Cs2AgRhH6 (#164)
functional: HISS
volume: 18.3 Å³/atom

CoRu3 (#123)
functional: SevenNet-0 (machine-learned potential)
highest zone-centre vibration of the computed cell: 191.8 cm⁻¹

VZrS3Se (Cm)
functional: rVV10
net moment: 0.17 μB/atom

ordered Hf0.5Ti1.5Si (#164)
functional: MACE-MPA-0 (machine-learned potential)
volume: 15.9 Å³/atom

LaPtI (#164), +1.5% biaxial strain in the (0001) plane
functional: M06-SX
calculated smallest direct gap: 1.466 eV

NaLiGeF6 (#149)
functional: AK13
mean electronic relative permittivity: 1.786
long-wavelength refractive index (mean over directions): 1.336
birefringence (extraordinary less ordinary index): -0.022

vacancy-ordered double perovskite Rb2WCl6
functional: r2SCAN+SOC
remark: doubtful: the average over energy may be far from the value at the Fermi level itself, and can even change the other way
density of states within about 0.2 eV of the Fermi level: 1.015 states/eV per atom

ordered ZnS0.4Se0.2Te0.4 (#160)
functional: DFT (PBEsol)
elastic constant C13: 36.45 GPa
elastic constant C33: 117.2 GPa
elastic constant C44: 23.13 GPa
Poisson's ratio (Hill average): 0.304
longitudinal speed of sound in a polycrystal: 4.340 km/s
transverse speed of sound in a polycrystal: 2.305 km/s

Pb2FeWO6 (Fm-3m)
functional: DFT (PBEsol)
remark: without LO-TO splitting
top optical phonon: 775 cm-1

Cs2TlCl3 (#71), -1.5% biaxial strain in the (001) plane
functional: DFT (PBEsol)
energy relative to the unstrained cell: 1.468 meV/atom
mean in-plane stress, positive in tension: -0.426 GPa

Au4Pd3 (#139), on the lattice of Au4Cu3
functional: DFT (PBEsol)
remark: without LO-TO splitting
top optical phonon: 241 cm-1

Na2YScSe4 (#10)
functional: HSE06 hybrid DFT
volume: 24.4 Å³/atom